{"compound": "Mg3IrGa", "space_group": "Pmmn", "method": "r²SCAN", "field gradient Vzz (Ir) [×10²¹ V/m²]": 10.1, "field gradient's asymmetry (Ir)": 0.49, "quadrupole coupling size (Ir) [MHz]": 199, "highest NQR line (Ir) [MHz]": 104}
{"compound": "bismuthinite (Bi2S3)", "method": "r2SCAN+rVV10 and r2SCAN", "electron polaron mass [m_e]": 0.69}
{"compound": "BaGa2Ge2O8", "space_group": "P21/c", "system": "Sb on Ge's site, site 4e at 0.44 0.7 0.07, in the growth that favours it most", "method": "r2SCAN with HSE06 band edges", "formation energy with Fermi level in mid gap [eV]": 0.83}
{"compound": "K2CrSe3", "space_group": "C2/c", "method": "r2SCAN with spin–orbit coupling", "orbital moments (spins along b, Cr) [μB]": -0.023, "orbital moments (spins along [0.60 0 1], Cr) [μB]": 0.012}
{"compound": "hexagonal GeO2", "system": "vacancy-vacancy pair (V_O–V_O)", "method": "HSE", "metastable transition level above valence band (+1/0) [eV]": 2.15, "metastable transition level below conduction band (+1/0) [eV]": 3.40}
{"compound": "BaMgSnSb2", "space_group": "Cmc2_1", "system": "p-type conduction", "method": "r2SCAN with spin–orbit coupling", "remark": "The undoped crystal's own electrons and holes change the coefficient by 10 μV/K or more up to 10²¹ per cm³ at 300 K, up to 10²¹ at 600 K and up to 10²¹ at 900 K, and the second set's often at heavier doping and lower temperature too. Those values, of which some even have their sign reversed, hang on the overlap, and on giving electrons and holes the same relaxation time. r2SCAN can close a real gap. HSE06 gives these bands no gap", "Seebeck coefficient at 300 K (doping 1e+21 per cm³) [μV/K]": 9}
{"compound": "ordered Ba1.5Sr0.5ZnWO6", "space_group": "R3m", "system": "W vacancy, 3a site (0, 0, 0.87), most favorable growth conditions for the defect", "method": "r2SCAN with HSE06 band edges", "formation energy with Fermi level at valence band top (charge +3) [eV]": 1.37, "formation energy with Fermi level at valence band top (charge +2) [eV]": 2.94, "formation energy with Fermi level at valence band top (charge +1) [eV]": 4.98, "formation energy with Fermi level at valence band top (charge -1) [eV]": 8.77, "formation energy with Fermi level at valence band top (charge -2) [eV]": 10.89, "formation energy with Fermi level at valence band top (charge -3) [eV]": 13.50}
{"compound": "CaMg14NiO16", "space_group": "Pmmm", "method": "r2SCAN+U shifted to the HSE06 gap", "onset of direct absorption at 10 per μm [eV]": 6.91}
{"compound": "RuSi", "space_group": "Immm", "method": "r²SCAN", "lowest plasmon [eV]": 23.64, "daylight through a 10 nm film [%]": 37, "width of hyperbolic range [eV]": 0.38}
{"compound": "Mg2VN3", "space_group": "Cmc2_1", "system": "vanadium-site Si, defect formation energy minimized over growth conditions", "method": "r2SCAN with HSE06 band edges", "remark": "further charges may be stable", "formation energy with Fermi level in mid gap [eV]": 1.14}
{"compound": "Ba2TiS4", "space_group": "P2_1/m", "system": "Ti-site Nb, defect formation energy minimized over growth conditions", "method": "r2SCAN+rVV10 with HSE06 band edges", "remark": "further charges may be stable", "formation energy with Fermi level at valence band top (charge -1) [eV]": 4.22}
{"compound": "Ba2AuGe", "space_group": "P2_1/m", "method": "r²SCAN", "field gradient Vzz (Au) [×10²¹ V/m²]": 41.3, "field gradient's asymmetry (Au)": 0.83, "quadrupole coupling size (Au) [MHz]": 547, "highest NQR line (Au) [MHz]": 303}
{"compound": "Ge7Si9", "space_group": "Pm", "method": "r2SCAN with spin–orbit coupling", "remark": "The undoped crystal's own electrons and holes change the coefficient by 10 μV/K or more up to 10¹⁸ per cm³ at 600 K and up to 10¹⁹ at 900 K, and the second set's often at heavier doping and lower temperature too. Those values hang on the gap, and on giving electrons and holes the same relaxation time. r2SCAN usually makes a gap too narrow. HSE06 gives these bands a gap of 0.95 eV", "undoped Seebeck coefficient (best conducting, 900 K) [μV/K]": 50}
{"compound": "I-42d CuAlSe2(101) on I-42d MgGeP2(101), fit 2", "method": "r2SCAN+rVV10", "work of separation [J/m²]": 0.78, "interface dipole [eV]": 0.63}
{"compound": "Y6CoNi", "space_group": "Pmc2_1", "method": "r²SCAN", "quadrupole coupling size (Ni) [MHz]": 27.6, "highest NQR line (Ni) [MHz]": 14.2}
{"compound": "Zr2TiAl3", "space_group": "P6_3/mmc", "method": "r2SCAN with spin–orbit coupling", "magnetic anisotropy constant [MJ/m³]": 0.049, "magnetic anisotropy energy [meV per magnetic atom]": 0.034}
{"compound": "CsCr4VSe8", "space_group": "P-1", "method": "r²SCAN", "cohesive energy [eV/atom]": 3.80, "density [g/cm³]": 5.40}
{"compound": "ZnGeAsP", "space_group": "R3m", "method": "r²SCAN", "rms displacement at 298 K (P, c) [Å]": 0.095, "rms displacement at 298 K (P, perpendicular to c) [Å]": 0.094}
{"compound": "SrRh2Cu", "space_group": "R3m", "method": "r2SCAN with spin–orbit coupling", "magnetic anisotropy constant [MJ/m³]": -0.0053, "magnetic anisotropy energy [meV per magnetic atom]": -0.0014}
{"compound": "Er2HfS5", "space_group": "Pnma", "method": "r²SCAN", "hole polaron mass [m_e]": 0.77}
{"compound": "SiO2(100) (I-42d)/rhombohedral GeTe(11-20)", "method": "r2SCAN+rVV10", "work of separation [J/m²]": 0.32}
{"compound": "Mg6IrPt2", "space_group": "P-3m1", "method": "r²SCAN", "field gradient Vzz (Ir) [×10²¹ V/m²]": 3.38, "field gradient's asymmetry (Ir)": 0.00, "quadrupole coupling size (Ir) [MHz]": 66.8, "highest NQR line (Ir) [MHz]": 33.4, "field gradient Vzz (Pt) [×10²¹ V/m²]": -3.54, "field gradient's asymmetry (Pt)": 0.00}
{"compound": "LaVO4", "space_group": "P21/c", "system": "V on La's site", "method": "DD-RSH-CAM", "transition level below conduction band (-1/-2) [eV]": 1.50}
{"compound": "CuCoZrS4", "space_group": "Imma", "system": "electron carriers", "method": "HSE06 with spin–orbit coupling", "highest power factor over relaxation time (300 K) [×10¹⁰ W/(m K² s)]": 12, "highest power factor over relaxation time (600 K) [×10¹⁰ W/(m K² s)]": 37, "highest power factor over relaxation time (900 K) [×10¹⁰ W/(m K² s)]": 57}